First-principles data

Compound  Symmetry  Theory  Formation energy [eV per atom]
Fe2 O3 Pr2 Se2  I4/mmm, tetragonal  DFT (r2SCAN)  -2.2
Li3LaBi2  P-3m1  DFT (r2SCAN)  -0.9